Simulation summary

## α-cristobalite SiO<sub>2</sub>(101) surface with 4.9 single silanol groups per nm², C atom (in C5MoO5; bonded to O and Mo; C-O 1.15 Å, C-Mo 2.04 Å; one of 4 alike) of the adsorbed product of the step Mo(CO)6 → Mo(CO)5* + CO, adsorbed at a surface density of 0.61 × 10¹⁴ per cm²
HSE06 ΔSCF on r2SCAN+rVV10 geometries results
remark: its lab check passed, but had no case like this; the product may have lower forms
C 1s core-electron binding energy (CEBE) from the adsorbate-free substrate's vacuum level on a scale anchored to one measured line: 292.66 eV

## AlMe2Cl adsorbed on amorphous Si3N4 with 4.3 NH2 and 4.3 NH per nm², undissociated, 0.86 molecules/nm²
ωB97M-V//r2SCAN+rVV10 results
remark: not checked against measurements; one small patch, and a learned potential made the glass; the surface is metastable, as it has a lower form
adsorption energy with respect to 1/2 (AlMe2Cl)2(g): -1.31 eV

## formation of [RhH(acac)Cl] from [Rh(acac)] and HCl by gas-phase oxidative addition, acac: acetylacetonate
ωB97X-D3(BJ) results
r(Cl-H) for the reacting bond of reactant 2: 1.28 Å
Mayer bond index for the Cl-H bond that reacts in the second reactant: 0.99
chlorine partial charge in reactant 2 (Hirshfeld scheme): -0.13 e

## m-Hf<sub>0.5</sub>Zr<sub>0.5</sub>O<sub>2</sub> (111) slab in vacuum (P21/c, 5 cation layers), Hf planes alternating with Zr planes, each surface with 4 excess O bound as peroxo species per 49 Å² cell
r2SCAN+rVV10 results
remark: not checked against measurements
mean d(M–O_3c) on the higher-E<sub>vac</sub> face: 2.06 Å
average net Bader charge of O with 3 cation neighbors at the face with the higher E<sub>vac</sub>: -1.28 e
mean d(M–O_4c) on the higher-E<sub>vac</sub> face: 2.23 Å
average net Bader charge of O with 4 cation neighbors at the face with the higher E<sub>vac</sub>: -1.36 e
mean bond length of peroxide O bound to 1 cation (at the face with the higher vacuum level): 2.05 Å
mean Bader charge of peroxide O bound to 1 cation (at the face with the higher vacuum level): -0.56 e

## In-Zn-O in the amorphous phase (In:Zn at. ratio 1:3), O atom (bonded to 1 In and 3 Zn; 3.36 Å from the defect) at an O vacancy (charge +2; the missing O was bonded to 3 In and 1 Zn; nearest metals In at 2.0 Å, In at 2.2 Å, In at 2.6 Å, Zn at 2.8 Å and Zn at 2.9 Å)
HSE06 on r2SCAN geometries results
remark: such values missed their lab check; a learned potential made the glass; includes a lasting rearrangement of the glass
nuclear quadrupole coupling constant C_Q of ¹⁷O: -3.14 MHz

## interstitial O in amorphous InGaZnO4 (cooled at 270 K/ps), mean over sites
HSE06 (relaxed in HSE06) results
remark: a learned potential made the glass; not checked against measurements, and a related check on crystals missed; the RPA puts such levels lower in energy
(0/2-) charge transition level below the CBM: 1.08 eV

## O-deficient site (V_O) with 2 H added, close to the a-HfO<sub>2</sub>/a-In<sub>2</sub>O<sub>3</sub> interface, a-In<sub>2</sub>O<sub>3</sub> side of interface 1, d = 2.4 Å
HISS results
remark: one site in one model; a lower structure may be missing; the passivant doesn't stay bonded at the defect; a nearby site is lower; a lower state of another sort isn't counted; not checked against measurements
passivation energy gain relative to 2 free H atoms (positive = bound), for the Fermi level at E<sub>V</sub> in a-In<sub>2</sub>O<sub>3</sub>: 10.62 eV
E<sub>b</sub> relative to 2 free H atoms (positive if bound), E<sub>F</sub> at midgap of a-In<sub>2</sub>O<sub>3</sub>: 7.66 eV

## gas-phase oxidative addition CoCp(CO) + H2O → CoHCp(OH)(CO)
PBE0-D3(BJ)//ωB97X-D3(BJ) results
remark: the same calculation in ωB97M-V missed its lab check on activation energies
activation enthalpy at 298 K relative to the separated reactants on the triplet surface: 143.4 kJ/mol

## Cl-covered RhAl(110) surface with Al/Rh termination (atomic Cl adlayer), periodic surface cell of 1.01 square nanometres
optB88-vdW//rev-vdW-DF2 results
remark: not checked against measurements; the surface itself rearranges
integral formation energy per adsorbate at 9.9 nm⁻², referred to gaseous Cl<sub>2</sub>: -1.75 eV

## SiH-covered Si-terminated tetragonal WSi<sub>2</sub>(112), periodic surface cell of 1.24 square nanometres
RPBE//rev-vdW-DF2 results
remark: not checked against measurements; the surface itself rearranges; lies above a mixture of thinner and denser layers in rev-vdW-DF2; may be far too high, as forms that rebuild the surface were set aside
mean reaction energy per adsorbate for forming the adlayer from SiH<sub>4</sub>(g) and H<sub>2</sub>(g), at 7.2 nm⁻²: 0.05 eV

## single gas-phase pair of neutral Lu and Au atoms, collision: head-on, energy: CM frame, electronic state: lowest found
scalar-relativistic LDA results
remark: not checked against measurements
internuclear separation at closest approach for E = 1000 eV: 0.763 Å
internuclear separation at closest approach for E = 3000 eV: 0.580 Å

## dissociative electron attachment to gas-phase C<sub>2</sub>H<sub>3</sub> yielding H⁻ and CH<sub>2</sub>C, parent molecule: vinyl radical
PBE0-D3(BJ)//ωB97X-D3(BJ) results
remark: not checked against measurements
0 K thermochemical limit for the reaction: 2.95 eV